Simulation summary

compound & symmetry & system & theory & remark & result \\
\hline
Ge$_3$Te$_4$ & R-3m & ultrathin sheet, 1 layer & DFT-HSE06 & - & theoretical band gap E$_g$ 0.0 eV \\
Mg3ZnGa4 & P-1 & - & DFT-r2SCAN & - & a 3.096 Å; lattice parameter b 5.521 Å; unit cell dimension c 9.247 Å \\
HfZr$_4$TiSi$_4$ & P4/m & - & DFT-PBEsol & - & D(E) averaged from about 0.4 eV below to about 0.4 eV above E$_F$ 0.774 states/eV per atom \\
Co$_2$Pd$_2$Ni & I4mm & - & EAM (force field) & without LO-TO splitting & maximum zone-center phonon frequency (no LO-TO splitting) 281 cm^-1 \\